Formula, Symmetry, System, Theory, Remark, Result
amorphous Ga-Zn-O with Ga:Zn = 1:1, -, "Ga atom (bonded to 4 O; 3.72 Å from the defect) at an O vacancy holding two H (charge 0; as two H on metals; the missing O was bonded to 2 Ga and 1 Zn; nearest metals Ga at 1.8 Å, Zn at 2.0 Å, Zn at 3.0 Å, Zn at 3.1 Å and Ga at 3.2 Å)", r²SCAN, not checked against measurements; a learned potential made the glass; includes a lasting rearrangement of the glass; with the core hole its sign may differ, "Ga 1s binding energy shift in the initial-state approximation, relative to the Ga mean in the pristine film 0.36 eV; initial-state gallium 1s core-electron binding energy minus that of the same atom without the defect -0.32 eV"
N on O's site near the interface of amorphous Al2O3 on amorphous InGa3Zn2O8, -, "2.5 Å into the amorphous InGa3Zn2O8 from interface 1, at a site bonded to 2 Ga + 2 Zn", HSE, one site in one model, "M_tot (spin) for charge state +2 1 Bohr magnetons; shortest bond length of the N atom, to O, charge state +2 1.302 Å; partial charge of the nitrogen atom from intrinsic atomic orbitals, charge state +2 -0.40 e; largest Hirshfeld atomic magnetic moment, on O, in charge state +2 0.45 Bohr magnetons"
adsorbate-free W (110) facet, -, "C atom (in C2H6N; bonded to 3 H and N; one of 2 alike) of reacted Ta(NMe2)5 (split into C8H24N4Ta (on W) and C2H6N (on W)), adsorbed at an areal density of 0.88/nm²", RPBE ΔSCF on r²SCAN+rVV10 geometries, not checked against measurements; other products may be lower, C 1s XPS chemical shift vs. C bonded to 3 H and N in gas-phase Ta[N(CH3)2]5 (adsorbate-free surface work function added) -0.30 eV
GeO₂ in non-crystalline form, -, "one H2 molecule, lowest-energy solute site in one amorphous cell, centred 3.01 Å from the nearest atom of the solute-free host, minimum solute–host separation r(H–O) = 2.75 Å", rev-vdW-DF2 on r²SCAN+rVV10 geometries, not checked against measurements; a learned potential made the glass, "insertion energy (from the gas phase, negative when bound) -0.15 eV"
amorphous In-Zn-O with In:Zn = 1:2, -, "O atom (of a hydroxyl; neighbours Zn at 1.99 Å (which has 4 O), Zn at 2.00 Å (4 O), Zn at 2.15 Å (4 O); H at 0.987 Å; 0.99 Å from the defect) at interstitial H (charge +1; as a hydroxyl; nearest metals Zn at 2.3 Å, Zn at 2.5 Å, Zn at 2.5 Å, In at 2.6 Å and Zn at 2.7 Å)", r²SCAN with a full core hole, such values missed their lab check; a learned potential made the glass, change in oxygen K-edge X-ray absorption onset energy from that of the same atom without the defect 2.05 eV; defect-induced shift of the same atom's O K-edge absorption centroid 1.11 eV
reaction Ru(CH2CHCHCH2)(PhEt)* → Ru(cyclo[C(CHCH3)CHCHCHCHCH])(CH2CHCHCH2)* + H* on Ru(0001) precovered with 0.6 PhEt per nm², -, "1.59 nm² cell, PhEt: ethylbenzene", RPBE//rev-vdW-DF2, "a bond is so stretched that an adsorbate may be little more than its pieces; the barrier may be far too high, as the path may not begin at the reactant's lowest pose", transition-state energy relative to the adsorbed reactant 1.14 eV
adsorbate-free Cu (111) facet, -, "O atom (bonded to C and Hf, and to Cu of the surface; one of 2 alike) of intact adsorbed Hf(OtBu)4, adsorbed at an areal density of 0.67/nm²", r²SCAN ΔSCF on r²SCAN+rVV10 geometries, not checked against measurements, "core-level O 1s binding-energy shift (relative to O bonded to C and Hf in gaseous Hf(OtBu)4, after adding the adsorbate-free surface's work function) -0.70 eV; initial-state part of the O 1s shift (relative to O bonded to C and Hf in gaseous Hf(OtBu)4, after adding the adsorbate-free surface's work function) 1.48 eV; final-state (screening) part of the O 1s shift (relative to O bonded to C and Hf in gaseous Hf(OtBu)4, after adding the adsorbate-free surface's work function) -2.18 eV"
NbN (niobium nitride), P-6m2, "vacancy-mediated La diffusion, at a Nb lattice site with a paired Nb vacancy, rich limits bounded by the pure elements or by spontaneously forming vacancies, no competing compounds included", PBEsol on r²SCAN geometries, the same calculation in r2SCAN missed its lab check; diffusion in real samples may be far faster, activation energy for diffusion including vacancy formation in the niobium-rich limit 5.71 eV; activation energy for diffusion including vacancy formation in the nitrogen-rich limit 3.05 eV
amorphous In-Zn-O with In:Zn = 1:5, -, "O atom (neighbours Zn at 1.96 Å (which has 4 O), Zn at 1.99 Å (4 O), In at 2.12 Å (5 O), Zn at 2.19 Å (5 O)), sample from quench run 1, no defects, structurally rearranged to lower energy, line broadening of 1 eV, absolute energy scale set by the measured peak of ZnO", LAK with a full core hole on r²SCAN geometries, not checked against measurements; a learned potential made the glass, peak absorption cross section at the oxygen K edge (1st peak out of 3) 0.98 Mb; O K-edge XAS intensity at the top of peak 2 of 3 (as a cross section) 0.84 Mb; σ_abs at the 3rd of 3 O K-edge peaks 0.37 Mb
Ca/Hf co-substituted wurtzite GaN with cation-site fractions of 16.7% Ca and 16.7% Hf, -, "Ga₃₂Ca₈Hf₈N₄₈ SQS (one configuration), (0001) film strained biaxially by -2%, homogeneous +P to -P or reverse switching through the layered hexagonal structure", GGA-PBEsol, the same calculation in r2SCAN+rVV10 missed its lab check; real films switch at far lower fields, "intrinsic coercive field from max. dE/dP along the path, forward switching 31.0 MV/cm; intrinsic coercive field from the maximum slope of the switching path, backward 36.5 MV/cm"
clean β-Si₃N₄(0001) slab, -, "B atom (in B2H5; bonded to 3 H and B, and to N of the surface; B-B 1.85 Å, B-surface N 1.54 Å) of reacted B2H6 (split into B2H5 (on N and Si) and H (on Si)), adsorbed at an areal density of 0.67/nm²", r²SCAN ΔSCF on r²SCAN+rVV10 geometries, "its lab check passed, but had no case like this; the surface is metastable, as it has a lower form; other products may be lower", "B 1s BE (vs. E_vac of the adsorbate-free surface, one-point calibration to experiment) 196.60 eV"
"Cl₂ on bare, buckled-dimer Si₀.₅Ge₀.₅(100) with p(2×2) periodicity", -, "coverage 0.82 per nm², reacted: split into 2 × Cl (on Si), 1 Cl-Cl bond opened", RPBE-D3//r²SCAN+rVV10, the same calculation in r2SCAN+rVV10 missed its lab check; one random arrangement of the alloy, "reactive chemisorption energy, gas-phase reference (negative = exothermic) -4.63 eV"
amorphous In-Ga oxide (In:Ga = 1:5), -, "O atom (neighbours Ga at 1.86 Å (which has 4 O), Ga at 1.87 Å (4 O), Ga at 1.94 Å (5 O)), defect-free, quenched sample 3, 1 eV broadening, energy scale calibrated to ZnO's measured peak", r²SCAN with a full core hole, not checked against measurements; a learned potential made the glass, peak absorption cross section at the oxygen K edge (1st peak out of 3) 1.08 Mb; O K-edge XAS intensity at the top of peak 2 of 3 (as a cross section) 1.16 Mb; σ_abs at the 3rd of 3 O K-edge peaks 1.04 Mb
A-La₂O₃, -, Co in an interstitial position, r²SCAN with HSE06 band edges, a lower state may be missing; such peaks were too low in GaN, emission maximum assuming radiative electron capture by a center of charge +2 2.21 eV
zinc-blende SiC, -, "Ag substituting for Si, 3C polytype, charge +1, spin 1, about C3v symmetry, nucleus: C with 4 Si at 1.89 Å, 2.92 Å from the atom with the most spin, mean of 3 alike", r²SCAN on HSE06 geometries, in a test radical the isotropic part was over 25% off the all-electron value, isotropic ¹³C hyperfine coupling constant 5.18 MHz; anisotropic ¹³C HFC A_aniso (A∥ = A_iso + 2A_aniso) 1.70 MHz
InP (indium phosphide), -, "N substituting for P paired with a vacancy on the P sublattice, charge +1, C1 symmetry, local vibrational mode: the 3rd highest of 3", HSE06 at r²SCAN's lattice, the structure may be metastable in r2SCAN, "harmonic mode frequency ω (64-site supercell, Brillouin zone sampled at one point) 396 cm^-1"
Si(110) with a full monolayer of atomic H in atop positions, -, "ordered monolayer of the alkyne C10H18 (Si-H* + R-C≡CH → Si-CH=CHR*, R = octyl), surface density 4.79 molecules per nm², 2 in each cell", rev-vdW-DF2, -, number of gauche dihedrals in the tail chains 0 per cell; average number of bonds formed with the substrate 1 per molecule; average length of the bonds between the molecule's carbon and surface silicon 1.88 Å
"the aqueous cleavage of the Si-C bond of SiF3-CF3 (a cluster model of a low-k film, as made or after a plasma) by HF", -, "3 further explicit waters, etchant at 1 mol/L, associative path", r²SCAN-D4/SMD//B3LYP-D4, "this method missed its lab check; no saddle was found, so a constrained structure stands in for it; in ωB97M-V/SMD it lies below a neighboring minimum, so is no barrier from that side", free energy of TS1 with respect to the isolated reactants at 25 °C (Si–F formation with 2 H transfers) 27.9 kJ/mol
gas-phase Mn(CF₃)(CO)₄ fragmentation yielding Mn(CF₃)(CO)₃ and CO, -, -, ωB97M-V//ωB97X-D3(BJ), not checked against measurements, energy required to break the bond at T = 0 K 1.32 eV
ZnO (zinc oxide), -, "Cu substituting for Zn paired with Li in an interstitial position, charge +1, spin 1/2, about C1 symmetry, nucleus: O with 1 Cu at 1.87 Å and 3 Zn at 1.97 to 2.00 Å, 1.87 Å from the atom with the most spin", PBEsol on HSE06 geometries, -, ¹⁷O A_iso -6.82 MHz; A_dip(¹⁷O) (A∥ = A_iso + 2A_dip) -14.8 MHz; eQV_zz/h at the ¹⁷O nucleus -1.66 MHz; Voronoi spin population of the atom 0.089 electrons
reaction Rh(CH2CHCHCH2)Cp(g) + 47/6 O3(g) → Rh(s) + 9 CO2(g) + 11/2 H2O(g), -, -, r²SCAN+rVV10//rev-vdW-DF2, "this method missed its lab check, putting depositions too far uphill", E_elec(products) − E_elec(reactants) -63.71 eV; Gibbs free energy change at 200 °C for gaseous reactants and products each at 1 bar -67.02 eV; Gibbs free energy change at 300 °C for gaseous reactants and products each at 1 bar -67.80 eV; Gibbs free energy change at 400 °C for gaseous reactants and products each at 1 bar -68.56 eV
2×1-reconstructed clean Ge(001), -, "reaction GeH4(g) → GeH3* + H* (dissociative adsorption; GeH3 goes to the B atom and H to the Ge atom) at the two atoms of one dimer (bare Ge and bare B), 2.56 nm² slab cell", r²SCAN+rVV10, this method missed its lab check on barriers; a barrierless path may exist; one fragment hasn't reached its own site; the saddle may be that of another motion, "Ea (relative to the adsorbed state) 0.21 eV; ETS − E(separated reactants) -0.16 eV; Ea,overall (largest energy increase from any state to a later one) 0.21 eV"
Si2N2O, Cmc21, "sinoite structure, axes c < b < a, in tension along [001], other stresses relaxed", RPBE, not checked against measurements, critical engineering strain εc at peak tensile stress 20 %
α-cristobalite SiO₂(101) with 4.9 Q³ silanols/nm², -, "C atom (in C12H31AlN3; bonded to 3 H and C; 1.8 Å above the adsorbate-free surface's top heavy atom; one of 3 alike) of reacted Al(NEt2)3 (turned into C12H31AlN3 (with H from the slab, on O)), adsorbed at an areal density of 0.61/nm²", r²SCAN ΔSCF on r²SCAN+rVV10 geometries, not checked against measurements; other products may be lower, core-level C 1s binding-energy shift (relative to C bonded to 3 H and C in gaseous Al(NEt2)3) 0.56 eV
decomposition of adsorbed IrCl(CO)₃ to adsorbed IrCl(CO)₂ and adsorbed CO on Ir(111) with 6.8 preadsorbed Cl atoms per nm², -, simulation cell of 1.03 nm² in the surface plane, harmonic transition-state theory on optB88-vdW//rev-vdW-DF2, "the same calculation in rev-vdW-DF2 missed its lab check on clean surfaces' barriers; the layer rearranges into a higher form than its reference, and a lower one may exist; may be too fast, as any rise to the separated fragments isn't counted", "log10 of the forward rate constant in s⁻¹ at 200 °C 8.1; log10 of the forward rate constant in s⁻¹ at 300 °C 8.8; log10 of the forward rate constant in s⁻¹ at 400 °C 9.4; log10 of the reactive sticking probability at 300 °C, assuming no blocking by the layer 0.0"
"amorphous mixed oxide of indium, gallium and zinc in the atomic proportions 4:1:1", -, "In atom (bonded to 6 O at 2.07 to 2.32 Å), sample 7, generated by quenching, no defect introduced", LAK on r²SCAN geometries, "such values missed their lab check, which had only other elements; a learned potential made the glass", ¹¹⁵In NQCC (C_Q) 131 MHz
GaN (gallium nitride), -, "As substituting for N paired with Li substituting for Ga, charge state -1, total spin 1/2, approximate point group C3v", r²SCAN on HSE06 geometries, -, net unpaired spin on all arsenic atoms combined 0.43 electrons; net unpaired spin on all gallium atoms combined 0.09 electrons; net unpaired spin on all lithium atoms combined 0.04 electrons; net unpaired spin on all nitrogen atoms combined 0.44 electrons
C-type Y₂O₃, -, "N substituting for O paired with a vacancy on the O sublattice, charge +2, spin 1/2, about C1 symmetry, nucleus: Y with 4 O at 2.16 to 2.24 Å and 1 N at 2.21 Å, 2.21 Å from the atom with the most spin", HSE, -, Voronoi spin population of the atom 0.027 electrons; s contribution to the site's PAW-sphere spin magnetisation 0.004 electrons; site-projected net spin of p character (PAW sphere) 0.034 electrons; d contribution to the site's PAW-sphere spin magnetisation 0.029 electrons; f component of the site's PAW-sphere spin magnetisation 0.009 electrons
amorphous In-Zn-O with In:Zn = 2:1, -, "O atom (bonded to 1 In and 2 Zn at 1.91 to 2.30 Å), sample 5, generated by quenching, no defect introduced", LAK on r²SCAN geometries, such values missed their lab check; a learned potential made the glass, ¹⁷O QCC (C_Q) 4.26 MHz
InGaZnO4, P2/m, "interstitial O next to interstitial O, with its cations ordered, net spin 0 μB at charge +2 and 1 μB at charge +1, in a metastable form at charge +2", HISS, one charge is never the lowest (negative U); the pair isn't bound at some charges; this method missed its lab check, (+/2+) level relative to the valence band maximum 0.68 eV; (+/2+) level's depth below the conduction band minimum 3.36 eV
MgZnO₂ (Pmc21) with 3.12% of the O sites occupied by F (1.3×10²¹ cm⁻³), -, "ordered alloy, periodic array of neutral dopants, site beside 2 Mg and 2 Zn, at the undoped r2SCAN lattice, site symmetry m, no spin-orbit coupling", TASK on r²SCAN geometries, "not checked against measurements; another form is close in energy, and other methods may prefer it", rigid-band Fermi level above the CBM of the pristine host at the same electron density 1.021 eV; DOS(EF) of the pristine host under equivalent rigid-band electron doping 2.3e+21 per eV per cm³
amorphous In-Zn-O with In:Zn = 1:1, -, "O atom (bonded to 2 In and 1 Zn; to 3 In and 1 Zn without the defect; 3.03 Å from the defect) at an O vacancy with one H 2.2 Å away (charge -1; as H on metal; the missing O was bonded to 2 In and 1 Zn; the metals nearest to the vacant site are In at 1.6 Å, In at 1.8 Å, Zn at 2.3 Å, In at 3.2 Å and In at 3.3 Å)", r²SCAN, "not checked against measurements; a learned potential made the glass; the structure isn't a minimum in HSE06; it may ionize in a larger cell; metals trap two of the electrons, and in HSE06 such forms are almost never as stable as charge +1; without the cell's charged background, about 0.2 eV higher per unit of positive charge; with the core hole its sign may differ", "O 1s binding energy shift in the initial-state approximation, relative to the O mean in the pristine film -0.31 eV; initial-state oxygen 1s core-electron binding energy minus that of the same atom without the defect -0.29 eV"